crystal; space group; system; method; result
Na3PtMnO4; Cmcm, No. 63; -; PBE+U; ΔHf -1.61 eV/atom
WSeS; P-6m2, No. 187; +2.4% biaxial strain in the (0001) plane; LDA; conduction-band effective mass 0.42 m_0
CuPt-ordered InGaP2; R3m, No. 160; +1.5% uniaxial strain along [0001], other dimensions held; PW91; "directional harmonic mean hole mass ⟨1/mh*⟩⁻¹ 0.115 m_0; strain-induced change in total energy 2.233 meV/atom; σ_uniaxial (tensile > 0) 2.017 GPa"
B2 AlPd; Pm-3m, No. 221; -; PBEsol; "longitudinal acoustic velocity (polycrystalline average) 5.597 km/s; isotropic aggregate VS 2.670 km/s; Debye temperature ΘD from the average sound velocity 369.7 K"